First-principles data

At the DFT (PBEsol) level, Y<sub>3</sub>AgAs<sub>2</sub>Te<sub>2</sub> (space group P-4m2) (remark: doubtful: it relaxed to a cell whose proportions differ from the given one's by over 8%) shows a hole effective mass (harmonic mean over directions) of 0.622 m_e.
According to DFT (PBEsol), Sn<sub>2</sub>ZrHfAs<sub>2</sub> (space group P4mm) has an electronic DOS in a window of about ±0.4 eV centered on the Fermi energy of 0.433 states/eV per atom.
According to N12, SnEu<sub>2</sub>SeTe<sub>2</sub> (space group Immm) has a magnetization M of 2.33 Bohr magnetons per atom.
At the v2-sregTM level, K<sub>2</sub>CN<sub>2</sub> (space group I4/mmm) shows an average electron effective mass of 0.71 m_e.